First-principles data

GaN₃Sc₂ (space group Pnma); r2SCAN; formation energy from the elements: -1.3 eV per atom
NaLiCuOF2 (space group P1); r2SCAN; formation energy from the elements: -2.2 eV per atom
α-stannous oxide (space group P4/nmm); r²SCAN+U+rVV10; formation energy from the elements: -1.5 eV per atom; vs measured: formation enthalpy = -68.4 kcal/mol (single crystal, 298 K)
Al₅BiP₄ (space group Pm); r²SCAN+rVV10; formation energy from the elements: -0.5 eV per atom
AgAl₂CuO₄ (space group P-6m2); r2SCAN; formation energy from the elements: -2.2 eV per atom
FeO₂Zn (space group Amm2); r²SCAN+U; formation energy from the elements: -1.5 eV per atom
CaMg₃Nb₅ (space group Pmma); r2SCAN; formation energy from the elements: 0.0 eV per atom
AsAu₂BiSr₂ (space group Pmma); r²SCAN+rVV10; formation energy from the elements: -0.9 eV per atom